* (110) face of bare tantalum, ordered monolayer of the thiol C7H8S (R-SH → RS* + ½ H2, R = benzyl), surface density 4.35 molecules per nm², 2 in each cell: BEEF-vdW on rev-vdW-DF2 geometries (remark: this kind of calculation missed its lab check; such changes were mostly too negative; a packing with broken molecules is lower, so the layer may not last) work-function modification Δϕ due to the coating -1.81 eV
* clean AlN(10$\bar{1}$0) surface, ordered monolayer of the phosphonic acid C10H6F17O3P (R-PO(OH)2 → RPO3H* + H*, R = 1H,1H,2H,2H-perfluorodecyl, H* on a surface anion), surface density 3.24 molecules per nm², 1 in each cell: optB88-vdW on rev-vdW-DF2 geometries (remark: this kind of calculation missed its lab check; such changes were mostly too negative; protons moved, so the layer isn't quite the equation's product) work function shift ΔΦ on coating (vacuum-level step, excluding band bending) 2.67 eV
* bare rutile GeO2(110), ordered monolayer of the carboxylic acid C5H10O2 (R-COOH → RCOO* + H*, R = butyl, H* on a surface anion), 3.74 molecules per nm², 2 per cell: rev-vdW-DF2 (remark: this kind of calculation missed its lab check; sensitive to the slab's thickness; such changes were mostly too negative) work function shift ΔΦ on coating (vacuum-level step, excluding band bending) -2.41 eV
* Si(111) with every atop Si site capped by one H atom, ordered monolayer of the alkene C8H7F9 (Si-H* + R-CH=CH2 → Si-CH2CH2R*, R = 1H,1H,2H,2H-perfluorohexyl), surface density 2.23 molecules per nm², 2 in each cell: rev-vdW-DF2 (remark: this kind of calculation missed its lab check; such changes were mostly too negative) work function shift ΔΦ on coating (vacuum-level step, excluding band bending) -0.16 eV
* (111) face of bare nickel, ordered monolayer of the carboxylic acid C7HF5O2 (R-COOH → RCOO* + ½ H2, R = pentafluorophenyl), surface density 3.21 molecules per nm², 2 in each cell: rev-vdW-DF2 (remark: this kind of calculation missed its lab check; such changes were mostly too negative) work-function modification Δϕ due to the coating 0.08 eV
* bare Al(111), ordered monolayer of the alcohol C10H5F17O (R-OH → RO* + ½ H2, R = 1H,1H,2H,2H-perfluorodecyl), 2.9 molecules per nm², 1 per cell: r2SCAN+rVV10 on rev-vdW-DF2 geometries (remark: this kind of calculation missed its lab check; such changes were mostly too negative; a thicker slab binds a little more weakly) work-function modification Δϕ due to the coating -0.73 eV
* (111) face of bare rhodium, ordered monolayer of the alcohol C4H10O (R-OH → RO* + ½ H2, R = butyl), surface density 4.6 molecules per nm², 2 in each cell: r2SCAN+rVV10 on rev-vdW-DF2 geometries (remark: this kind of calculation missed its lab check; such changes were mostly too negative) work-function modification Δϕ due to the coating -1.74 eV
* (110) face of bare niobium, ordered monolayer of the phosphonic acid C4H11O3P (R-PO(OH)2 → RPO3H* + ½ H2, R = butyl), surface density 3.72 molecules per nm², 2 in each cell: r2SCAN+rVV10 on rev-vdW-DF2 geometries (remark: this kind of calculation missed its lab check; such changes were mostly too negative) work-function modification Δϕ due to the coating -2.23 eV
* clean MgO(100) surface, ordered monolayer of the phosphonic acid C4H11O3P (R-PO(OH)2 → RPO3H* + H*, R = butyl, H* on a surface anion), surface density 3.79 molecules per nm², 1 in each cell: r2SCAN+rVV10 on rev-vdW-DF2 geometries (remark: this kind of calculation missed its lab check; such changes were mostly too negative) work function shift ΔΦ on coating (vacuum-level step, excluding band bending) 1.12 eV
* unpassivated (010) face of β-Ga$_2$O$_3$, ordered monolayer of the alcohol C8H18O (R-OH → RO* + H*, R = octyl, H* on a surface anion), surface density 4.37 molecules per nm², 3 in each cell: BEEF-vdW on rev-vdW-DF2 geometries (remark: this kind of calculation missed its lab check; such changes were mostly too negative) work function shift ΔΦ on coating (vacuum-level step, excluding band bending) -1.68 eV
* bare monoclinic HfO2(001), ordered monolayer of the phosphonic acid C11H26NO3P (R-PO(OH)2 → RPO3H* + H*, R = 11-aminoundecyl, H* on a surface anion), 2.53 molecules per nm², 2 per cell: rev-vdW-DF2 (remark: this kind of calculation missed its lab check; such changes were mostly too negative; the surface may rebuild to a lower form; protons moved, so the layer isn't quite the equation's product; includes a rearrangement of the surface) work function shift ΔΦ on coating (vacuum-level step, excluding band bending) -1.89 eV
* (110) face of bare tungsten, ordered monolayer of the carboxylic acid C7HF5O2 (R-COOH → RCOO* + ½ H2, R = pentafluorophenyl), surface density 2.83 molecules per nm², 1 in each cell: BEEF-vdW on rev-vdW-DF2 geometries (remark: this kind of calculation missed its lab check; such changes were mostly too negative; a carboxylate has bent over, and binds through its carbon too) work-function modification Δϕ due to the coating 0.22 eV